First-principles data

| Compound | Case | Functional | Bond order between zirconium and chlorine from Wiberg analysis | Zr–OH Wiberg bond index | Lowest Zr–OH2 Wiberg bond index | Maximum Zr–OH₂ Wiberg bond index |
|---|---|---|---|---|---|---|
| [ZrCl(OH)(H2O)6]2+ (solvent: water) | dodecahedral geometry, singlet state | ωB97M-V/SMD//B3LYP-D4 with no outer waters | 0.73 | 0.96 | 0.29 | 0.36 |